## NaGaPbO4 in I-4, on the lattice of NaGaGeO4
DFT-LDA results
remark: doubtful: it relaxed to a cell whose proportions differ from the given one's by over 8%
calculated smallest direct gap: 1.380 eV

## Mg$_2$AgInSe$_4$ in I$\bar{4}$2m, No. 121, -0.75% biaxial strain parallel to (100)
HSE06 hybrid DFT results
calculated smallest direct gap: 2.179 eV
energy difference ΔE with respect to the unstrained lattice: 0.429 meV per atom
mean in-plane stress σ$_∥$ (positive = tensile): -0.339 GPa

## Cd7S2Se3Te2 in R3m
HSE06 hybrid DFT results
calculated smallest direct gap: 0.786 eV

## GaBNP in Pmc2$_1$, No. 26
r2SCAN meta-GGA results
calculated smallest direct gap: 0.865 eV